Calculated properties

r2SCAN predicts that trigonal Ga3AlPSb3 (P3m1) has a formation energy per atom of -0.28 eV atom⁻¹.

r2SCAN+D3(BJ)+SOC gives tetragonal ordered Ta0.75Nb0.25Zn (I4mm) a formation energy per atom of 0.17 eV atom⁻¹.

r2SCAN+rVV10+SOC predicts that tetragonal MgZn2WN4 (I-42m) (remark: doubtful: it includes the strain energy of another functional's geometry) has a formation energy per atom of -0.65 eV atom⁻¹.

r2SCAN predicts that rhombohedral Mg4Ag3Sn (R-3m) has a formation energy per atom of -0.16 eV atom⁻¹.

PBEsol predicts that InGaAl3P5 (Imm2) has a formation energy per atom of -0.46 eV atom⁻¹.

PBEsol gives monoclinic AlGa3S4Se2 (Cm) a formation energy per atom of -0.73 eV atom⁻¹.

r2SCAN predicts that tetragonal Sr3MgIn2 (P4/mmm) has a formation energy per atom of -0.38 eV atom⁻¹.

SOGGA gives hexagonal Sc3Pt2Sn3 (P-62m) (remark: doubtful: it includes the strain energy of another functional's geometry) a formation energy per atom of -0.96 eV atom⁻¹.

r2SCAN predicts that orthorhombic TiCoAl (Cmcm) has a formation energy per atom of -0.45 eV atom⁻¹.

PBEsol gives orthorhombic Mg2MnGaN4 (Pmn2_1) a formation energy per atom of -0.55 eV atom⁻¹.

mBEEF gives Cu2In3GaTe8 (F222) (remark: doubtful: it includes the strain energy of another functional's geometry) a formation energy per atom of -0.27 eV atom⁻¹.

PBEsol predicts that Y6Ir3Co2NiZn3 (Imm2) has a formation energy per atom of -0.56 eV atom⁻¹.

r2SCAN gives hexagonal Mg3Y3Ir2Au (P-62m) a formation energy per atom of -0.73 eV atom⁻¹.

HSE06 gives Hf4ZrC5 (I4/m) (remark: doubtful: it includes the strain energy of another functional's geometry) a formation energy per atom of -1.05 eV atom⁻¹.

N12 predicts that Li4SiGeS6 (Cm) has a formation energy per atom of -0.90 eV atom⁻¹.

MACE-MPA-0 (machine-learned potential) predicts that rhombohedral Sc4In4Te7Se (R3m) has a formation energy per atom of -0.91 eV atom⁻¹.